First-principles data

Calculations on Fe₆Co₆PtNi in P4mm (biaxially strained by -0.5% in the (100) plane) with GGA-PBE yield a density of states within about 0.4 eV of the Fermi level of 0.849 states/eV per atom, a spin polarisation near the Fermi level of -59.49 %, a largest spin moment on one atom of 2.804 μB, an energy relative to the unstrained cell of 0.326 meV/atom and a mean in-plane stress, positive in tension of -0.958 GPa.
With PET-MAD-S 1.6 (machine-learned potential), we obtain for SnAl2 in Immm (remark: without LO-TO splitting) a highest zone-center phonon frequency of 284 cm-1.
Calculations on TaNbV₂N₄ in Pm with GGA-PBE yield a volume of 9.9 Å³/atom.
Calculations on HfZrWC in P-6m2 (-1% uniaxial strain along [0001]) with r²SCAN yield a density of states within about 0.2 eV of the Fermi level of 0.792 states/eV per atom, an energy relative to the unstrained cell of 1.316 meV/atom and a uniaxial stress, positive in tension of -2.534 GPa.